Relaxed structures from a DFT study of the reaction TiBr4* → TiBr3* + Br* on Al-terminated γ-TiAl(110) precovered with 8.8 CH3 per nm²

They can include metastable forms and reference structures, such as a clean host or a free molecule. Learned potentials proposed many of the starting structures, and made any amorphous part.

A slab (Al48C12H36Ti36), relaxed in rev-vdW-DF2 with the first 48 atoms held:
132
Lattice="12.1905 0 0 -4.0635 11.2331 0 0 0 27.5" pbc="T T F"
Al 0 1.404 6
Al 4.064 1.404 6
Al 8.127 1.404 6
Al 0 4.212 6
Al 4.064 4.212 6
Al 8.127 4.212 6
Al 0 7.021 6
Al 4.064 7.021 6
Al 8.127 7.021 6
Al 0 9.829 6
Al 4.064 9.829 6
Al 8.127 9.829 6
Ti 2.032 0 7.404
Ti 6.095 0 7.404
Ti 10.159 0 7.404
Ti 2.032 2.808 7.404
Ti 6.095 2.808 7.404
Ti 10.159 2.808 7.404
Ti -2.032 5.617 7.404
Ti 2.032 5.617 7.404
Ti 6.095 5.617 7.404
Ti -2.032 8.425 7.404
Ti 2.032 8.425 7.404
Ti 6.095 8.425 7.404
Al 0 1.404 8.808
Al 4.064 1.404 8.808
Al 8.127 1.404 8.808
Al 0 4.212 8.808
Al 4.064 4.212 8.808
Al 8.127 4.212 8.808
Al 0 7.021 8.808
Al 4.064 7.021 8.808
Al 8.127 7.021 8.808
Al 0 9.829 8.808
Al 4.064 9.829 8.808
Al 8.127 9.829 8.808
Ti 2.032 0 10.212
Ti 6.095 0 10.212
Ti 10.159 0 10.212
Ti 2.032 2.808 10.212
Ti 6.095 2.808 10.212
Ti 10.159 2.808 10.212
Ti -2.032 5.617 10.212
Ti 2.032 5.617 10.212
Ti 6.095 5.617 10.212
Ti -2.032 8.425 10.212
Ti 2.032 8.425 10.212
Ti 6.095 8.425 10.212
Al 0.013 1.442 11.626
Al 4.053 1.393 11.583
Al 8.134 1.393 11.579
Al 0.003 4.225 11.554
Al 0 7.014 11.599
Al 0.004 9.839 11.584
Al 4.048 4.212 11.654
Al 8.132 4.227 11.679
Al 4.048 7.039 11.656
Al 8.134 7.013 11.687
Al 4.054 9.832 11.665
Al 8.149 9.789 11.66
Ti 6.088 2.722 12.948
Ti 2.025 0.029 12.983
Ti 10.215 0.055 12.951
Ti 10.155 2.823 13.046
Ti 6.051 5.598 13.045
Ti 2.021 5.67 13.044
Ti -1.915 8.399 12.993
Ti 1.947 8.424 13.037
Ti 6.063 8.419 13.014
Ti 2.014 11.204 13.049
Ti 2.038 2.822 13.053
Ti -1.991 5.652 13.09
Al 0.02 4.255 14.123
Al 8.164 1.351 14.215
Al 4.044 1.393 14.258
Al -0.139 9.891 14.313
Al 0.02 1.376 14.527
Al 8.001 9.825 14.526
Al 4.086 7.053 14.574
H 9.115 6.427 14.682
Al 0.085 7.052 14.674
Al 7.493 4.106 14.815
C -2.172 7.103 14.819
H -2.64 8.136 14.835
Al 4.732 4.161 14.886
H 2.458 3.282 15.006
C 1.826 4.235 14.979
H 2.489 5.167 14.973
H 2.491 8.875 14.955
C 1.844 9.813 14.957
H 2.545 10.719 14.974
H 9.937 3.077 15.128
C 10.466 4.076 15.1
Al 5.173 9.872 15.054
Al 6.762 6.999 15.201
H 9.719 4.851 15.311
H -1.928 6.983 15.885
H 1.472 4.262 16.026
H 1.499 9.81 16.01
H -1.162 4.038 16.054
C -3.541 9.801 16.449
C 0.079 1.739 16.518
H -2.66 10.455 16.521
C 3.773 7.093 16.59
C 7.946 3.714 16.743
C 0.239 6.953 16.682
H 0.141 2.797 16.816
C 4.426 3.775 16.832
H 8.945 8.803 16.792
H 0.97 1.249 16.939
H 8.49 2.761 16.856
H 3.208 6.205 16.907
H 3.188 7.979 16.88
H 11.385 1.315 17.022
H 1.275 6.939 17.042
C 4.809 10.283 16.964
H 4.916 2.82 17.081
H 3.372 3.691 17.134
H -0.263 6.059 17.097
C 7.201 6.947 17.142
H -0.256 7.826 17.147
H 7.881 10.178 17.142
H 8.537 4.495 17.244
H 4.694 7.113 17.188
H 3.744 10.473 17.174
H 5.365 11.197 17.231
H 7.002 3.613 17.298
H 8.275 6.793 17.332
H 4.882 4.557 17.459
H 6.666 6.113 17.62
H 6.91 7.88 17.648
H 5.139 9.475 17.634
